r²SCAN ΔSCF on r²SCAN+rVV10 geometries predicts that a Hf atom (in Cl3Hf; bonded to 3 Cl, and to 2 Si of the surface) of reacted HfCl4 (split into Cl3Hf (on Si) and Cl (on Si)) on bare Si(111), with adatoms and rest atoms (2×2) (coverage 0.65 per nm²) (remark: not checked against measurements; the real surface's full reconstruction is left out; other products may be lower; less sure for a transition metal in a compound) has a Hf 4f7/2 CLS in the initial-state approximation, relative to Hf bonded to 4 Cl in an isolated HfCl4 molecule of -0.98 eV.